Formula & Symmetry & Theory & Result \\
\hline
Mn2Rh3Zn & Cmmm, No. 65 & DFT (r2SCAN) & mean Bader charge (Mn) 0.84 e; mean Bader charge (Rh) -0.70 e; mean Bader charge (Zn) 0.41 e \\
Ti4AuZn5 & C2/m, No. 12 & DFT (r2SCAN) & mean Bader charge (Ti) 1.08 e; mean Bader charge (Au) -1.50 e; mean Bader charge (Zn) -0.57 e \\
Ni9InSi2 & P4/mmm, No. 123 & DFT (r2SCAN) & mean Bader charge (Ni) -0.16 e; mean Bader charge (In) 0.55 e; mean Bader charge (Si) 0.45 e \\
BaCaPd2 & Amm2 & DFT (r2SCAN) & mean Bader charge (Ba) 1.11 e; mean Bader charge (Ca) 1.35 e; mean Bader charge (Pd) -1.23 e \\
Fe2Co5SiB2 & P4/mbm, No. 127 & DFT (r2SCAN) & mean Bader charge (Fe) 0.69 e; mean Bader charge (Co) -0.18 e; mean Bader charge (Si) 0.36 e; mean Bader charge (B) -0.41 e \\
PdSb3 & Im-3 & r2SCAN+rVV10 & mean Bader charge (Pd) -0.51 e; mean Bader charge (Sb) 0.17 e \\
Cs3OsCl7 & P4/mbm, No. 127 & r2SCAN+rVV10 & mean Bader charge (Cs) 0.88 e; mean Bader charge (Os) 1.53 e; mean Bader charge (Cl) -0.60 e \\
Tl2Np2HfS6 & C2/m, No. 12 & r2SCAN+rVV10 & mean Bader charge (Tl) 0.63 e; mean Bader charge (Np) 1.88 e; mean Bader charge (Hf) 2.22 e; mean Bader charge (S) -1.21 e \\
Mg2Al2Se5 & P-3m1, No. 164 & r2SCAN+rVV10 & mean Bader charge (Mg) 1.68 e; mean Bader charge (Al) 2.21 e; mean Bader charge (Se) -1.56 e \\
Sc2BiTe & Pbcm, No. 57 & r2SCAN+rVV10 & mean Bader charge (Sc) 1.50 e; mean Bader charge (Bi) -1.59 e; mean Bader charge (Te) -1.42 e \\
Th4P3N2 & C2/m, No. 12 & DFT (r2SCAN) & mean Bader charge (Th) 2.16 e; mean Bader charge (P) -1.73 e; mean Bader charge (N) -1.73 e \\
SrMnF6 & R-3m, No. 166 & r2SCAN+U & mean Bader charge (Sr) 1.79 e; mean Bader charge (Mn) 2.27 e; mean Bader charge (F) -0.68 e \\
Ba5V2O4S8 & Cmce, No. 64 & DFT (r2SCAN) & mean Bader charge (Ba) 1.56 e; mean Bader charge (V) 1.94 e; mean Bader charge (O) -1.07 e; mean Bader charge (S) -0.92 e \\
In2RuI8 & C2/m, No. 12 & r2SCAN+rVV10 & mean Bader charge (In) 1.10 e; mean Bader charge (Ru) 0.38 e; mean Bader charge (I) -0.32 e \\
Eu2BN2Br & R-3m & DFT (r2SCAN) & mean Bader charge (Eu) 1.53 e; mean Bader charge (B) 2.11 e; mean Bader charge (N) -2.17 e; mean Bader charge (Br) -0.83 e \\
Cs3CaNp2O9 & P3m1 & r2SCAN+U & mean Bader charge (Cs) 0.84 e; mean Bader charge (Ca) 1.65 e; mean Bader charge (Np) 2.85 e; mean Bader charge (O) -1.10 e \\
La5Mn2B6 & R-3m, No. 166 & DFT (r2SCAN) & mean Bader charge (La) 0.72 e; mean Bader charge (Mn) -0.02 e; mean Bader charge (B) -0.59 e \\
NbRu2Pt & P4/mmm & DFT (r2SCAN) & mean Bader charge (Nb) 1.48 e; mean Bader charge (Ru) -0.25 e; mean Bader charge (Pt) -0.98 e \\
WMoTeSe3 & P-6m2, No. 187 & r2SCAN+rVV10 & mean Bader charge (W) 1.19 e; mean Bader charge (Mo) 0.85 e; mean Bader charge (Te) -0.29 e; mean Bader charge (Se) -0.58 e \\
yttrium platinum antimonide & F-43m, No. 216 & DFT (r2SCAN) & mean Bader charge (Y) 1.76 e; mean Bader charge (Pt) -1.50 e; mean Bader charge (Sb) -0.27 e \\
PbInI2Cl & Cmcm, No. 63 & r2SCAN+rVV10 & mean Bader charge (Pb) 1.11 e; mean Bader charge (In) 0.72 e; mean Bader charge (I) -0.56 e; mean Bader charge (Cl) -0.72 e \\
TbNiIn & P-62m, No. 189 & DFT (r2SCAN) & mean Bader charge (Tb) 1.44 e; mean Bader charge (Ni) -1.06 e; mean Bader charge (In) -0.38 e \\
YbPtGe & Pnma, No. 62 & DFT (r2SCAN) & mean Bader charge (Yb) 1.49 e; mean Bader charge (Pt) -1.39 e; mean Bader charge (Ge) -0.10 e \\
Nb2BSb & P6_3/mmc, No. 194 & DFT (r2SCAN) & mean Bader charge (Nb) 1.19 e; mean Bader charge (B) -1.60 e; mean Bader charge (Sb) -0.79 e \\
PrB4 & P4/mbm & DFT (r2SCAN) & mean Bader charge (Pr) 1.64 e; mean Bader charge (B) -0.41 e \\
CuSe4S2Br2 & P-1, No. 2 & r2SCAN+rVV10 & mean Bader charge (Cu) 0.71 e; mean Bader charge (Se) 0.17 e; mean Bader charge (S) -0.20 e; mean Bader charge (Br) -0.50 e \\
C14H15N5O6 & Pc, No. 7 & r2SCAN+rVV10 & mean Bader charge (C) 0.49 e; mean Bader charge (H) 0.20 e; mean Bader charge (O) -0.98 e; mean Bader charge (N) -0.79 e \\
YZr2Ni & P4mm, No. 99 & DFT (r2SCAN) & mean Bader charge (Y) 1.20 e; mean Bader charge (Zr) 0.21 e; mean Bader charge (Ni) -1.61 e \\
BaAsS2 & C2 & r2SCAN+rVV10 & mean Bader charge (Ba) 1.52 e; mean Bader charge (As) 0.43 e; mean Bader charge (S) -0.97 e \\
RbAgCeBr6 & P-31c, No. 163 & r2SCAN+rVV10 & mean Bader charge (Rb) 0.86 e; mean Bader charge (Ag) 0.56 e; mean Bader charge (Ce) 2.07 e; mean Bader charge (Br) -0.58 e \\
NbNi4Zn & F-43m, No. 216 & DFT (r2SCAN) & mean Bader charge (Nb) 1.28 e; mean Bader charge (Ni) -0.37 e; mean Bader charge (Zn) 0.22 e \\
Co2MnS4 & Fd-3m, No. 227 & DFT (r2SCAN) & mean Bader charge (Co) 0.82 e; mean Bader charge (Mn) 1.19 e; mean Bader charge (S) -0.71 e \\